First-principles data

[B2GP-PLYP-D3(BJ)//ωB97X-D3(BJ)] gaseous NbFCl⁺, triplet, cation of: chlorofluoroniobium (remark: the singlet is spin-contaminated, so the true gap is probably about twice this): ΔE_elec(singlet − triplet) = 0.26 eV
[PBEsol] polar orthorhombic (Pca21) ZrO2 with Ce on 12.5% of the cation sites, with the dopants filling adjacent cation planes in turn, normal to the polar phase's b axis, stress-free, Zr28Ce4O64 cell, single domain, axis 1 the long one and 3 along the polarization as counted from fluorite (remark: not checked against measurements): 33 component of the piezoelectric strain tensor d = -3.7 pm/V, 31 component of the piezoelectric strain tensor d = -0.8 pm/V, 32 component of the piezoelectric strain tensor d = -2.3 pm/V, 15 component of the piezoelectric strain tensor d = -2.0 pm/V, 24 component of the piezoelectric strain tensor d = 10.9 pm/V, effective thin-film piezoelectric constant d33,f, clamped in plane, along c = -4.81 pm/V
[LAK on r²SCAN geometries] InGaZnO4 (amorphous), O atom (bonded to 2 In, 1 Ga and 1 Zn; 3.59 Å from the defect) at interstitial H (charge -1; as H on metal; nearest metals In at 1.8 Å, In at 1.9 Å, Ga at 3.1 Å, Ga at 3.2 Å and Zn at 3.4 Å) (remark: such values missed their lab check; a learned potential made the glass; usually not the lowest form at this charge; includes a lasting rearrangement of the glass; the sign means little, as η is near 1): oxygen-17 quadrupolar coupling C_Q = -1.34 MHz
[ωB97M-V with measured sublimation enthalpies] the reaction Rh(hfac)(CO)2(g) + 7/4 O2(g) → Rh(s) + 5/2 CF2O(g) + 1/2 CO2(g) + 4 CO(g) + HF(g), hfac: hexafluoroacetylacetonate (remark: this method missed its lab check): reaction enthalpy at 298 K = -5.92 eV
[rev-vdW-DF2] TaCl(ads) on Al3Ta(110) with Al termination: shortest Ta–Al bond length between adsorbate and surface = 2.64 Å, internal Ta-Cl bond length of the adsorbate = 2.28 Å
[PBEsol (partly with r²SCAN force constants) + T-matrix and Boltzmann transport] wurtzite indium nitride (P63mc), Zn replacing In (Zn(In)), charge -1, no free-carrier scattering, 1e20 defects/cm³ (remark: the same calculation in r2SCAN missed its lab check on dopants that give free carriers; the defect's scattering is probably a little low; the host's gap nearly or wholly closes in this functional): mode-averaged phonon-defect scattering rate at 0.5 THz with only the interatomic force constants (IFCs) perturbed = 0.0022 ns⁻¹, mode-averaged phonon-defect scattering rate at 1 THz with only the interatomic force constants (IFCs) perturbed = 0.048 ns⁻¹, mode-averaged phonon-defect scattering rate at 1.5 THz with only the interatomic force constants (IFCs) perturbed = 0.30 ns⁻¹, mode-averaged phonon-defect scattering rate at 2 THz with only the interatomic force constants (IFCs) perturbed = 1.2 ns⁻¹, mode-averaged phonon-defect scattering rate at 3 THz with only the interatomic force constants (IFCs) perturbed = 11 ns⁻¹, mode-averaged phonon-defect scattering rate at 4 THz with only the interatomic force constants (IFCs) perturbed = 18 ns⁻¹
[transition-state theory on optB88-vdW//r²SCAN+rVV10 (no better than guessing on published processes)] pair of bare Mo(110) and, as its reference, amorphous SiO2 with 4.1 OH/nm², initial uptake of bis(diethylamino)silane after the inhibitor aniline (100 Pa; a full layer wherever it stays), precursor at 10 Pa (remark: r2SCAN+rVV10 missed its lab check on sticking probabilities; first steps on ideal surfaces, not a film's selectivity; one patch of a glass that a learned potential made; the reference surface relaxed to a lower form; the slab has a lower form; this approach missed its lab check on selectivity; uptake on Mo(110) may be too high): log10 of the uptake rate ratio of Mo(110) to SiO2 at 150 °C = -16.6, log10 of the uptake rate ratio of Mo(110) to SiO2 at 250 °C = -14.8, log10 of the uptake rate ratio of Mo(110) to SiO2 at 350 °C = -13.3
[ωB97M-V/SMD//B3LYP-D4] first TS of the aqueous Si(OH)3-OSi(OH)F2 + HF reaction (Si-O bond breaking, cluster model of SiO2), 3 further explicit waters, etchant at 1 mol/L, associative path; at this point: Si-F forms and 2 H transfers: Si(central)–O(leaving) Wiberg index = 0.61, partial charge on the central Si from IAO population analysis = 1.92 e, IAO charge q(O) of the leaving atom = -1.03 e, Wiberg bond index (WBI) for the incipient Si–F bond = 0.21
[r²SCAN+rVV10] C on P's site in free-standing monolayer phosphorene (remark: not checked against measurements): formation energy when neutral (from graphite and black P) = 1.86 eV, formation energy when neutral (with P from the monolayer itself and the rest from the elements) = 1.95 eV
[r²SCAN] BLuPt2 (P6222), r2SCAN structure: mean Fermi velocity vF = 3.33 ×10⁵ m/s
[r²SCAN] non-crystalline In-Zn oxide of metal composition In:Zn = 1:1, Zn atom (bonded to 4 O; to 5 O without the defect; 2.28 Å from the defect) at an O vacancy holding two H (charge +2; as one H on metal and a hydroxyl; the missing O was bonded to 3 In and 1 Zn; nearest metals Zn at 1.9 Å, In at 2.2 Å, In at 2.2 Å, In at 2.7 Å and Zn at 3.3 Å) (remark: such values missed their lab check; a learned potential made the glass; the structure isn't a minimum in HSE06): zinc-67 quadrupolar coupling C_Q = -18.1 MHz, asymmetry parameter η of the electric field gradient tensor = 0.49
[PBE0-D3(BJ)//ωB97X-D3(BJ)] electron-induced ion-pair dissociation of gaseous TaCl5(OH2) into H2O⁺ and TaCl5⁻ (remark: not checked against measurements): thermochemical threshold at 0 K = 10.59 eV